Calculated properties

Calculations on an atomic N overlayer on CoSi(100) with mixed Co/Si termination (10.3 nitrogen atoms per square nanometer) with BEEF-vdW on rescaled rev-vdW-DF2 geometries (remark: the same calculation in rev-vdW-DF2 missed its lab check on pure metals; the clean slab may be magnetic; metastable, as a structure with another adatom moved lies over 1 eV lower) yield an integral adsorption energy per N atom relative to gaseous NH3 − 3/2 H2, negative if exothermic of 1.23 eV. Calculations on a layer of atomic N on the Si-terminated C49-TiSi2(021) surface (axes a < c < b, 9.8 N atoms/nm²) with r2SCAN+rVV10 on rescaled rev-vdW-DF2 geometries (remark: the same calculation in rev-vdW-DF2 missed its lab check on pure metals; the real surface would probably be partly covered by its own adatoms; the layer reconstructs the surface, and other reconstructions may be lower; metastable, as a structure with one of the layer's atoms under the surface lies lower) yield an integral adsorption energy per N atom relative to gaseous NH3 − 3/2 H2, negative if exothermic of -0.08 eV. With rev-vdW-DF2, we obtain for a layer of atomic N on the stepped Rh(211) surface (5.6 N atoms/nm²) (remark: this method missed its lab check on pure metals; metastable, as a structure with two adatoms bonded lies lower) an integral adsorption energy per N atom relative to gaseous NH3 − 3/2 H2, negative if exothermic of 0.45 eV. With rev-vdW-DF2, we obtain for an N-atom adlayer on Al3Ti(110) (Al-terminated) (5.7 nitrogen atoms per square nanometer) (remark: this method missed its lab check on pure metals) an integral adsorption energy per N atom relative to gaseous NH3 − 3/2 H2, negative if exothermic of -0.48 eV.